Simulation summary

## Se impurity at the P site of the TiN(001)/InP(001) heterointerface, 1.43×10¹⁴ per cm²
r2SCAN results
remark: a lone dopant may differ; an idealized interface; this method failed its lab check on Si and Ge
E(P site, bulk InP) − E(main interface site): 1.31 eV
energy change on moving the impurity from the main interface site to the P site in the 7th atomic layer of InP: 1.16 eV
energy relative to the main interface site (P site, third atomic layer of InP): 0.84 eV
site energy w.r.t. the main interface site (substituting for P, 1st InP atomic layer): 0.00 eV

## Sc$_{3}$RuC$_{4}$/Si(110) metal-semiconductor junction
r2SCAN results
areal energy density of the interface: 0.30 J/m²

## TaN(10$\bar{1}$1) [P$\bar{6}$2m]/HfO$_{2}$(010) [Pbca] stack
r2SCAN+rVV10 results
remark: this method failed a lab check: work of separation
ideal work of separation: 2.74 J/m²

## Cr(110) on KCl(001) (rock salt structure)
r2SCAN+rVV10 results
separation between the metal and substrate slabs: 2.43 angstrom

## Pd3P on 6H-SiC(000-1)
r2SCAN results
areal energy density of the interface: 1.09 J/m²

## D88 Ti$_{5}$Si$_{3}$(10$\bar{1}$1)/hexagonal Zr$_{3}$Al$_{3}$C$_{5}$(0001) stack
r2SCAN+rVV10 results
ideal work of separation: 3.03 J/m²
smallest cross-interface atomic separation: 2.08 angstrom
contact potential difference Φ(film) − Φ(substrate): 0.65 eV

## mullite-type Bi$_{2}$Al$_{4}$O$_{9}$(010)/monoclinic La$_{2}$Si$_{2}$O$_{7}$(011) junction
r2SCAN+rVV10 with HSE06 band edges results
ΔE$_{v}$ (film relative to the substrate): 0.08 eV
ΔE$_{c}$ (film relative to the substrate): -3.01 eV

## SiO2 on 4H-SiC(0001)
r2SCAN+rVV10 results
remark: not checked against measurements
out-of-plane high-frequency dielectric constant of the film: 2.21

## Cd$_{0.8125}$Hg$_{0.1875}$Se/ZnTe$_{0.8125}$Se$_{0.1875}$, strained to GaSb (001)
HSE06 + spin-orbit coupling results
ΔE$_{c}$ (second layer relative to the first layer): 1.313 eV
ΔE$_{v}$ (first layer relative to the second layer): -0.595 eV
calculated band gap E$_{g}$ of the first layer: 1.035 eV
calculated band gap E$_{g}$ of the second layer: 1.754 eV

## cubic Laves phase YRh$_{2}$(110)/cubic RuAl(110) stack
r2SCAN+rVV10 results
ideal work of separation: 4.00 J/m²
smallest cross-interface atomic separation: 2.36 angstrom
contact potential difference Φ(film) − Φ(substrate): -0.65 eV

## I-43d Cu15Si4(100) on Fm-3m BaS(100)
r2SCAN+rVV10 with HSE06 band edges results
remark: this method failed a lab check: a barrier's change between two metals on one substrate
n-type Schottky barrier: 0.67 eV
p-type Schottky barrier: 2.39 eV

## hexagonal Hf(10$\bar{1}$1)/cubic CdSe(110) stack
r2SCAN+rVV10 results
remark: this method failed a lab check: work of separation
ideal work of separation: 2.26 J/m²